Crystal, Space group, Case, Theory, Remark, Result, lab value
Cu2SnP2, P-3m1, "(11-20) surface, 7.6 Å film", optPBE-vdW, -, mean density of states in a window of roughly ±0.2 eV centred on E_F 0.475 states/eV per atom, -
tetragonal SrCaCoMoO6, I-4, -, r2SCAN+rVV10, -, mean density of states in a window of roughly ±0.4 eV centred on E_F 0.181 states/eV per atom; DOS spin polarization near E_F -97.19 %; maximum spin magnetic moment on a single atom 2.672 μ_B, -
trigonal ScCuSe2(11-20) slab, P3m1, 3.9 Å thick layer, HISS, -, computed bandgap 2.79 eV, -
Hf2TiS4Se2, -, "neutral S monovacancy (next to 3 Hf) in a sheet, 27-site supercell", r2SCAN, -, out-of-plane distance between the outermost atoms 3.306 Å; average outward displacement of the defect's nearest neighbors 0.341 Å; maximum atomic displacement in the host lattice 0.378 Å, -
orthorhombic La2Ir2Ni, Immm, -, PBEsol, -, enthalpy of formation -0.53 eV/atom, -
trigonal HfWSi2C4(11-20) slab, P3m1, 4.8 Å thick layer, r2SCAN+SOC, -, computed bandgap 0.00 eV, -
monoclinic Lu2Ti2O7, C2/m, "Hf atom occupying a Lu lattice site, 1-in-6 replacement", PBEsol, -, total spin magnetic moment of the cell 1 μ_B; maximum spin magnetic moment on a single atom 0.240 μ_B, -
rhombohedral GaAlAsSb, R3m, -, HSE06, -, computed widest DOS gap near the Fermi level E_F 0.471 eV; computed HOMO-LUMO energy gap ΔE_HL 0.471 eV, -
orthorhombic LuB2C(010) slab, Pbam, 13.5 Å thick layer, r2SCAN+D4, -, WF 3.60 eV, -
Fe3Co4NiB4, Amm2, "Zn substituting for Fe (next to 4 B, 6 Co, 4 Fe and 1 Ni), 1 in 9", HSE06, -, mean density of states in a window of roughly ±0.4 eV centred on E_F 0.262 states/eV per atom; DOS spin polarization near E_F -15.26 %; total spin magnetic moment of the cell 40.22 μ_B; maximum spin magnetic moment on a single atom 2.989 μ_B, -
InAl3N2As2, P3m1, -, vdW-DF3-opt2, -, mean density of states in a window of roughly ±0.2 eV centred on E_F 0.081 states/eV per atom, -
rhombohedral MgFeCo3O8, R-3m, "neutral O monovacancy (4-fold site), 26-site supercell", PBEsol, -, mean density of states in a window of roughly ±0.4 eV centred on E_F 0.670 states/eV per atom; DOS spin polarization near E_F -53.06 %; total spin magnetic moment of the cell 5.976 μ_B; maximum spin magnetic moment on a single atom 1.965 μ_B, -
AgInSe2, P21, -, MS0, doubtful: it includes the strain energy of another functional's geometry, enthalpy of formation -0.37 eV/atom, AgInSe2 (I-42d): formation enthalpy = -241.8 kJ/mol
rhombohedral HfTi4C2N3, R3m, -, SOGGA, -, mean density of states in a window of roughly ±0.4 eV centred on E_F 0.334 states/eV per atom, -
hexagonal CaPt3Al2, P6/mmm, -, HSEsol, -, computed bandgap 0.00 eV, -
rhombohedral ordered Ga0.5Al0.5N, R3m, -, r2SCAN+rVV10, -, computed widest DOS gap near the Fermi level E_F 3.079 eV; computed HOMO-LUMO energy gap ΔE_HL 3.079 eV, -